Compound; Symmetry; System; Method; Remark; Isotropic ³⁵Cl hyperfine coupling a [MHz]; Axial ³⁵Cl hyperfine coupling b (A∥ = a + 2b) [MHz]
4H-SiC; -; P dopant on a C site complexed with a Cl dopant on a C site, 4H polytype, charge -1, spin 1/2, on the hexagonal site of C and the quasi-cubic site of C, about C1 symmetry, nucleus: Cl with 2 Si at 2.13 to 2.38 Å, part of the defect, 2.38 Å from the atom with the most spin; PBEsol on HSE06 geometries; "probably depends on the cell's size; the isotropic part lacks core polarization; in a test radical the isotropic part was over 25% off the all-electron value"; 26.0; 2.38
β-Ga2O3; C2/m, #12; Cl dopant on an O site complexed with a Be dopant on a Ga site, charge +1, spin 1/2, on the Ga site with 4 O at a mean 1.84 Å and the O site with 3 Ga at a mean 1.91 Å, about C1 symmetry, nucleus: Cl with 1 Be at 2.15 Å and 2 Ga at 2.36 to 2.40 Å, part of the defect, 2.89 Å from the atom with the most spin; r²SCAN on HSE06 geometries; "the isotropic part lacks core polarization; in a test radical the isotropic part was over 25% off the all-electron value"; 4.10; 5.64
α-Al2O3; R-3c, #167; Ge dopant on an Al site complexed with a Cl dopant on an O site, charge +1, spin 1/2, about C1 symmetry, nucleus: Cl with 3 Al at 2.12 to 2.25 Å and 1 Ge at 2.38 Å, part of the defect, 2.38 Å from the atom with the most spin; HSE06 hybrid DFT; "this charge is never the stable one; the isotropic part lacks core polarization; in a test radical the isotropic part was over 25% off the all-electron value"; 38.6; 10.2
monoclinic ZrO2; P21/c; C on O's site next to Cl on O's site, charge 0, spin 1/2, on the O site with 4 Zr at a mean 2.21 Å and the O site with 3 Zr at a mean 2.09 Å, about C1 symmetry, nucleus: Cl with 3 Zr at 2.43 to 2.58 Å, 1 C at 2.49 Å and 3 O at 2.67 to 2.78 Å, part of the defect, 2.49 Å from the atom with the most spin; r²SCAN on HSE06 geometries; "this charge is never the stable one; the isotropic part lacks core polarization; in a test radical the isotropic part was over 25% off the all-electron value"; 71.3; 15.3